Calculated properties

- bare, unpassivated (1̄11) surface of the monoclinic polymorph of HfO₂, F atom (bonded to C, and to Hf of the surface) of intact adsorbed hexafluorobutadiene, coverage 0.76 per nm²: PBEsol ΔSCF on r²SCAN+rVV10 geometries (remark: not checked against measurements; at best metastable, as a reacted form is lower) core-level F 1s binding-energy shift (relative to F bonded to C in gaseous C4F6, 1.31 Å from its heavy neighbour) -3.09 eV
- OH/H-terminated Ge(100)-(2×1) (one of each per dimer, all OH on the same side of the dimer row), F atom (in C5H2F6O2; bonded to C; one of 6 alike) of reacted hexafluoroacetylacetone (enol) (turned into C5H3F6O3 (with OH from the slab, on Ge)), coverage 0.78 per nm²: r²SCAN ΔSCF on r²SCAN+rVV10 geometries (remark: not checked against measurements; other products may be lower) core-level F 1s binding-energy shift (relative to F bonded to C in gaseous Hhfac, a mean over 6 such atoms) -2.03 eV, initial-state part of the F 1s shift (relative to F bonded to C in gaseous Hhfac, a mean over 6 such atoms) -0.69 eV, final-state (screening) part of the F 1s shift (relative to F bonded to C in gaseous Hhfac, a mean over 6 such atoms) -1.34 eV
- bare cubic TaN(100), distorted, F atom (bonded to B, and to Ta of the surface; one of 2 alike) of intact adsorbed BF3, coverage 0.65 per nm²: PBEsol ΔSCF on r²SCAN+rVV10 geometries (remark: not checked against measurements; the thin slab distorts; the surface is metastable, as it has a lower form; the slab is probably too thin, so it may be 0.4 eV off) core-level F 1s binding-energy shift (relative to F bonded to B in gaseous BF3, after adding the adsorbate-free surface's work function) -4.36 eV
- 4H-CSi in P6₃mc, (Fᵢ–Cᵢ) defect complex, 4H polytype, charge -3, atom: F with 4 Si at 1.89 to 1.98 Å and 7 C at 2.30 to 2.43 Å, part of the defect: r²SCAN ΔSCF (remark: such values missed their lab check, which had only other elements) core-level F 1s binding-energy shift (relative to F on C's site at charge +1) -3.33 eV, initial-state part of the F 1s shift (relative to F on C's site at charge +1) -3.32 eV, final-state (screening) part of the F 1s shift (relative to F on C's site at charge +1) -0.01 eV
- gaseous trifluoromethane (CHF3), F atom (bonded to C; one of 3 alike), isolated molecule: CCSD(T) with a fixed core hole on r²SCAN+rVV10 geometries core-level F 1s binding-energy shift (relative to F bonded to H in gaseous HF) 0.35 eV
- bare Ta(110), F atom (in C4F2; bonded to C; F-C 1.38 Å) of reacted hexafluorobutadiene (split into 4 × F (on Ta) and C4F2 (on Ta)), coverage 0.81 per nm²: r²SCAN ΔSCF on r²SCAN+rVV10 geometries (remark: not checked against measurements; other products may be lower) core-level F 1s binding-energy shift (relative to F bonded to C in gaseous C4F6, F-C 1.31 Å, after adding the adsorbate-free surface's work function) -4.67 eV, initial-state part of the F 1s shift (relative to F bonded to C in gaseous C4F6, F-C 1.31 Å, after adding the adsorbate-free surface's work function) -1.46 eV, final-state (screening) part of the F 1s shift (relative to F bonded to C in gaseous C4F6, F-C 1.31 Å, after adding the adsorbate-free surface's work function) -3.21 eV
- hydroxylated monoclinic ZrO2(-111), with 4.5 bridging OH per nm², F atom (bonded to B, and to Zr of the surface; accepting an H bond from O; one of 2 alike) of intact adsorbed BF3, coverage 0.75 per nm²: PBEsol ΔSCF on r²SCAN+rVV10 geometries (remark: not checked against measurements; a bond of the surface opens) core-level F 1s binding-energy shift (relative to F bonded to B in gaseous BF3) -3.71 eV
- Ir(111), with a quarter layer of O in fcc hollows (2×2), F atom (in C4F5; bonded to C; F-C 1.30 Å) of reacted hexafluorobutadiene (split into F (on Ir) and C4F5 (on Ir and O)), coverage 0.98 per nm²: r²SCAN ΔSCF on r²SCAN+rVV10 geometries (remark: not checked against measurements; other products may be lower) core-level F 1s binding-energy shift (relative to F bonded to C in gaseous C4F6, F-C 1.31 Å, after adding the adsorbate-free surface's work function) -2.42 eV, initial-state part of the F 1s shift (relative to F bonded to C in gaseous C4F6, F-C 1.31 Å, after adding the adsorbate-free surface's work function) -0.02 eV, final-state (screening) part of the F 1s shift (relative to F bonded to C in gaseous C4F6, F-C 1.31 Å, after adding the adsorbate-free surface's work function) -2.40 eV
- amorphous SiO₂ surface at a coverage of 4.1 OH per nm², F atom (in a molecule with no bond to the surface; bonded to Cl; accepting an H bond from O; one of 2 alike) of intact adsorbed ClF3, coverage 0.69 per nm²: PBEsol ΔSCF on r²SCAN+rVV10 geometries (remark: not checked against measurements; one small patch, and a learned potential made the glass; the surface is metastable, as it has a lower form) core-level F 1s binding-energy shift (relative to F bonded to Cl in gaseous ClF3, F-Cl 1.71 Å) -1.48 eV
- bromellite (BeO), (V(Be)–F(O)) defect complex, charge -1, atom: F with 3 Be at 1.68 to 1.70 Å, part of the defect: r²SCAN ΔSCF (remark: such values missed their lab check, which had only other elements) core-level F 1s binding-energy shift (relative to F on O's site at charge +1) -1.56 eV, initial-state part of the F 1s shift (relative to F on O's site at charge +1) -1.86 eV, final-state (screening) part of the F 1s shift (relative to F on O's site at charge +1) 0.30 eV
- amorphous Al₂O₃ surface at a coverage of 7.2 OH per nm², F atom (bonded to Al of the surface) of reacted SF4 (split into F2OS (with O from the slab, with no bond to the surface), HF (with H from the slab, with no bond to the surface) and F (on Al)), coverage 0.90 per nm²: r²SCAN ΔSCF on r²SCAN+rVV10 geometries (remark: not checked against measurements; one small patch, and a learned potential made the glass; the surface is metastable, as it has a lower form; other products may be lower) core-level F 1s binding-energy shift (relative to F bonded to S in gaseous SF4, a mean over 4 such atoms) -3.92 eV, initial-state part of the F 1s shift (relative to F bonded to S in gaseous SF4, a mean over 4 such atoms) -3.25 eV, final-state (screening) part of the F 1s shift (relative to F bonded to S in gaseous SF4, a mean over 4 such atoms) -0.67 eV
- CaF2 in Fm-3m, O on F's site next to interstitial F, charge 0, atom: F with 1 O at 1.48 Å and 3 Ca at 2.46 to 2.47 Å, part of the defect: PBEsol ΔSCF on r²SCAN geometries (remark: such values missed their lab check, which had only other elements; the ground state's spin is unsure; less sure, as charge may have moved towards the hole) core-level F 1s binding-energy shift (relative to the perfect crystal) 2.29 eV
- cubic O₃Y₂ in Ia3̄, (N(O)–F(O)) defect complex, charge 0, atom: F with 4 Y at 2.31 to 2.52 Å, 4 O at 2.88 to 2.99 Å and 1 N at 2.99 Å, part of the defect: HSE06 ΔSCF on r²SCAN geometries (remark: such values missed their lab check, which had only other elements) core-level F 1s binding-energy shift (relative to F on O's site at charge +1) -0.47 eV
- hydroxylated bixbyite In₂O₃(111) substrate with 3.4 × 10¹⁴ bridging OH groups/cm², F atom (bonded to In of the surface; accepting 2 H bonds from O) of reacted HF (split into F (on In) and H (on O)), coverage 0.56 per nm²: PBEsol ΔSCF on r²SCAN+rVV10 geometries (remark: not checked against measurements; other products may be lower) core-level F 1s binding-energy shift (relative to F bonded to H in gaseous HF) -6.45 eV
- Si₀.₅Ge₀.₅(100)-p(2×2) (clean, asymmetric-dimer model), F atom (bonded to Si of the surface) of reacted BF3 (split into BF2 (on Ge) and F (on Si)), coverage 0.82 per nm²: PBEsol ΔSCF on r²SCAN+rVV10 geometries (remark: not checked against measurements; one random arrangement of the alloy; other products may be lower) core-level F 1s binding-energy shift (relative to F bonded to B in gaseous BF3) -4.51 eV
- clean β-Si₃N₄(0001) surface, F atom (bonded to Si, and to Si of the surface; one of 2 alike) of intact adsorbed SiF4, coverage 0.67 per nm²: r²SCAN ΔSCF on r²SCAN+rVV10 geometries (remark: not checked against measurements; the surface is metastable, as it has a lower form; partly dissociated, with a bond stretched by over 18%; at best metastable, as a reacted form is lower) core-level F 1s binding-energy shift (relative to F bonded to Si in gaseous SiF4) -1.00 eV, initial-state part of the F 1s shift (relative to F bonded to Si in gaseous SiF4) 1.52 eV, final-state (screening) part of the F 1s shift (relative to F bonded to Si in gaseous SiF4) -2.52 eV
- hydroxyl-covered hexagonal La₂O₃(0001) bearing 10.0 OH groups per square nanometer, F atom (bonded to La of the surface; accepting 3 H bonds from O) of reacted XeF2 (split into Xe (with no bond to the surface) and 2 × F (on La)), coverage 0.83 per nm²: PBEsol ΔSCF on r²SCAN+rVV10 geometries (remark: not checked against measurements; one of several forms of this termination; the surface is metastable, as it has a lower form; other products may be lower; a little less sure, as it converged slowly) core-level F 1s binding-energy shift (relative to F bonded to Xe in gaseous XeF2) -4.75 eV
- adsorbate-free Al(111), F atom (in F5W; bonded to W, and to Al of the surface; one of 3 alike) of the adsorbed product of the step WF6 → WF5* + F*, coverage 0.91 per nm²: RPBE ΔSCF on r²SCAN+rVV10 geometries (remark: not checked against measurements; the product may have lower forms) core-level F 1s binding-energy shift (relative to F bonded to W in gaseous WF6, after adding the adsorbate-free surface's work function) -3.82 eV
- bare r-TiO₂(110) (rutile phase), F atom (bonded to 3 Ti of the surface) of reacted MoF6 (split into F4MoO (with O from the slab, on O and Ti) and 2 × F (on Ti)), coverage 0.87 per nm²: r²SCAN ΔSCF on r²SCAN+rVV10 geometries (remark: not checked against measurements; other products may be lower) core-level F 1s binding-energy shift (relative to F bonded to Mo in gaseous MoF6) -1.73 eV, initial-state part of the F 1s shift (relative to F bonded to Mo in gaseous MoF6) -0.41 eV, final-state (screening) part of the F 1s shift (relative to F bonded to Mo in gaseous MoF6) -1.32 eV
- clean C54-TiSi₂(001) slab, F atom (bonded to Ti of the surface) of reacted CF2 (split into CF (on Si and Ti) and F (on Ti)), coverage 0.64 per nm²: PBEsol ΔSCF on r²SCAN+rVV10 geometries (remark: not checked against measurements; the thin slab distorts; the surface is metastable, as it has a lower form; other products may be lower) core-level F 1s binding-energy shift (relative to F bonded to C in gaseous CF2, after adding the adsorbate-free surface's work function) -7.85 eV
- bare GaAs(110) surface, F atom (bonded to C; F-C 1.40 Å; one of 2 alike) of intact adsorbed hexafluorobutadiene, coverage 0.74 per nm²: PBEsol ΔSCF on r²SCAN+rVV10 geometries (remark: not checked against measurements) core-level F 1s binding-energy shift (relative to F bonded to C in gaseous C4F6, F-C 1.31 Å) -3.91 eV
- bare TiN(100) surface, F atom (in C5H2F5O2; bonded to C; one of 4 alike) of reacted hexafluoroacetylacetone (enol) (split into C5H2F5O2 (on Ti) and F (on Ti)), coverage 0.86 per nm²: PBEsol ΔSCF on r²SCAN+rVV10 geometries (remark: not checked against measurements; other products may be lower) core-level F 1s binding-energy shift (relative to F bonded to C in gaseous Hhfac, a mean over 6 such atoms, after adding the adsorbate-free surface's work function) -2.75 eV